Computed values

When negative charge carriers (e⁻) in β-RuP<sub>4</sub> is calculated with HSE06 + spin-orbit coupling, the highest power factor over relaxation time (with a coefficient of at least 100 microvolt per K, 300 K) is 17 ×10¹⁰ W/(m K² s). We ran HSE06 + spin-orbit coupling on negative charge carriers (e⁻) in Ba<sub>2</sub>SrO<sub>3</sub> in P-3m1, trigonal and found that its highest power factor over relaxation time (300 K) is 11 ×10¹⁰ W/(m K² s), its highest power factor over relaxation time (600 K) is 30 ×10¹⁰ W/(m K² s) and its highest power factor over relaxation time (900 K) is 52 ×10¹⁰ W/(m K² s). When holes in Ca2MgAs2 in Cmc21 is calculated with r²SCAN + spin-orbit coupling, the highest power factor over relaxation time (300 K) is 5.5 ×10¹⁰ W/(m K² s), the highest power factor over relaxation time (600 K) is 18 ×10¹⁰ W/(m K² s) and the highest power factor over relaxation time (900 K) is 32 ×10¹⁰ W/(m K² s). When positive charge carriers (holes) in Ruddlesden–Popper Nd<sub>2</sub>Ti<sub>2</sub>O<sub>5</sub>S<sub>2</sub> is calculated with HSE06, the highest power factor over relaxation time (300 K) is 11 ×10¹⁰ W/(m K² s), the highest power factor over relaxation time (600 K) is 23 ×10¹⁰ W/(m K² s) and the highest power factor over relaxation time (900 K) is 43 ×10¹⁰ W/(m K² s). When holes in LiScP2O7 in P21 is calculated with r²SCAN + spin-orbit coupling (remark: The holes are so heavy that they may hop rather than move in bands, which the calculation assumes), the highest power factor over relaxation time (300 K) is 12 ×10¹⁰ W/(m K² s), the highest power factor over relaxation time (600 K) is 11 ×10¹⁰ W/(m K² s) and the highest power factor over relaxation time (900 K) is 9.7 ×10¹⁰ W/(m K² s). When electrons in CuAs3O8 in C2/m is calculated with r²SCAN + spin-orbit coupling (remark: The undoped crystal's own electrons and holes change the coefficient by 10 μV/K or more up to 10¹⁹ per cm³ at 300 K, up to 10²⁰ at 600 K and up to 10²⁰ at 900 K, and the second set's often at heavier doping and lower temperature too. Those values hang on the gap, and on giving electrons and holes the same relaxation time. r2SCAN usually makes a gap too narrow. HSE06 gives these bands a gap of 0.96 eV), the highest power factor over relaxation time (300 K) is 6.7 ×10¹⁰ W/(m K² s), the highest power factor over relaxation time (600 K) is 13 ×10¹⁰ W/(m K² s) and the highest power factor over relaxation time (900 K) is 19 ×10¹⁰ W/(m K² s). We ran HSE06 + spin-orbit coupling on positive charge carriers (holes) in Nb<sub>2</sub>NiRuSn<sub>2</sub> in I-42d, tetragonal and found that its highest power factor over relaxation time (300 K) is 20 ×10¹⁰ W/(m K² s), its highest power factor over relaxation time (600 K) is 51 ×10¹⁰ W/(m K² s) and its highest power factor over relaxation time (900 K) is 70 ×10¹⁰ W/(m K² s). We ran HSE06 + spin-orbit coupling on electrons in RbVO2(SeO4)·3H2O in P21 and found that its highest power factor over relaxation time (300 K) is 17 ×10¹⁰ W/(m K² s), its highest power factor over relaxation time (600 K) is 25 ×10¹⁰ W/(m K² s) and its highest power factor over relaxation time (900 K) is 27 ×10¹⁰ W/(m K² s). We ran r²SCAN + spin-orbit coupling on negative charge carriers (e⁻) in ruarsite (RuAsS) (remark: The undoped crystal's own electrons and holes change the coefficient by 10 μV/K or more up to 10¹⁹ per cm³ at 900 K, and the second set's often at heavier doping and lower temperature too. Those values hang on the gap, and on giving electrons and holes the same relaxation time. r2SCAN usually makes a gap too narrow. HSE06 gives these bands a gap of 1.51 eV) and found that its highest power factor over relaxation time (300 K) is 9.8 ×10¹⁰ W/(m K² s), its highest power factor over relaxation time (600 K) is 30 ×10¹⁰ W/(m K² s) and its highest power factor over relaxation time (900 K) is 45 ×10¹⁰ W/(m K² s). When negative charge carriers (e⁻) in Rb<sub>2</sub>Sn<sub>2</sub>O<sub>3</sub> in R-3m, rhombohedral is calculated with r²SCAN + spin-orbit coupling, the highest power factor over relaxation time (with a coefficient of at least 100 microvolt per K, 300 K) is 2.6 ×10¹⁰ W/(m K² s), the highest power factor over relaxation time (with a coefficient of at least 100 microvolt per K, 600 K) is 14 ×10¹⁰ W/(m K² s) and the highest power factor over relaxation time (with a coefficient of at least 100 microvolt per K, 900 K) is 30 ×10¹⁰ W/(m K² s). We ran HSE06 + spin-orbit coupling on positive charge carriers (holes) in CdSiP<sub>2</sub> chalcopyrite and found that its highest power factor over relaxation time (300 K) is 28 ×10¹⁰ W/(m K² s), its highest power factor over relaxation time (600 K) is 58 ×10¹⁰ W/(m K² s) and its highest power factor over relaxation time (900 K) is 72 ×10¹⁰ W/(m K² s). We ran HSE06 on positive charge carriers (holes) in SmCuSn in P6<sub>3</sub>mc, hexagonal and found that its highest power factor over relaxation time (300 K) is 0.23 ×10¹⁰ W/(m K² s), its highest power factor over relaxation time (600 K) is 0.49 ×10¹⁰ W/(m K² s) and its highest power factor over relaxation time (900 K) is 1.7 ×10¹⁰ W/(m K² s).